Crystal  Symmetry  Case  Functional  Remark  Result
HfZn3  I4/mmm, tetragonal  -  DFT-r2SCAN  -  density 9.780 g/cm³; mean distance to the nearest neighbour 2.731 Å; lattice constant a 4.119 Å; lattice constant c 15.00 Å; mean distance from the Zn site to its 12 nearest neighbours 2.829 Å
Ba2ScTaO6  P4/mmm, tetragonal  -  DFT-r2SCAN  -  volume 14.0 Å³/atom
Sc3GaN4  C2/m  on the lattice of Sc3InN4  DFT-PBE  -  calculated band gap 0.62 eV
MgHg2BeS4  P3m1, trigonal  -  GLLB-SC  -  electron effective mass 0.21 m_e
MgNi4S6  R-3  -  PET-OMat-S (machine-learned potential)  -  elastic constant C44 25.75 GPa; Poisson's ratio (Hill average) 0.370; longitudinal speed of sound in a polycrystal 5.602 km/s; transverse speed of sound in a polycrystal 2.543 km/s; elastic Debye temperature 347.6 K
CsBa2PCl2  P-6m2  -  DFT-PBE  -  formation energy -1.72 eV/atom
PbZrO2Se  P4/mmm, tetragonal  under an applied pressure of 12 GPa  DFT-PBE  -  hole mass (harmonic mean over directions) 0.166 m_e
Sr3Nb2SnO9  P-3m1, trigonal  -  SevenNet-l3i5 (machine-learned potential)  -  lowest optical phonon at the zone centre (negative if imaginary) -116.4 cm⁻¹
Ag2GaVTe4  I-4, tetragonal  -  DFT (LDA)  -  magnetic moment 0.25 μB/atom
Hf3ZrO8  Pmm2  at 6 GPa  MACE-MPA-0+D3(BJ) (machine-learned potential)  without LO-TO splitting  highest zone-center phonon 714 cm-1
BaAl4  I4/mmm, tetragonal  -1.5% strain applied along the [001] axis  PET-OMat-S (machine-learned potential)  -  volume 23.6 Å³/atom
Cd4SSeTe2  Pmm2, orthorhombic  -  DFT-PBE  -  formation energy -0.37 eV/atom